First-principles data

[r²SCAN] 4H-SiC (space group P63mc), Ga on C's site, 4H polytype, hexagonal (h) C site, neutral, 1 unpaired electron (remark: rough, as its electronic state depends on the k-points): Ga off-centering distance d_off = 0.05 Å